With PET-MAD-S 1.6+D3(BJ) (machine-learned potential), we obtain for hexagonal Ga2TeSe in P6_3mc, hexagonal (remark: without LO-TO splitting) a highest-frequency Γ mode without LO–TO splitting of 296 1/cm.